zinc-blende silicon carbide, Li$_{\mathrm{i}}$ defect, defects of charge +1 at 1 × 10²⁰ cm⁻³, no scattering by free electrons or holes; HSE06 (partly with r2SCAN force constants) + T-matrix and Boltzmann transport (remark: the same calculation in r2SCAN missed its lab check on dopants that give free carriers; the defect's scattering is probably a little low; may not be converged in the phonon mesh); lattice thermal conductivity at 300 K (with only the defect's force-constant change, as if it had no mass) 421 W/(m K)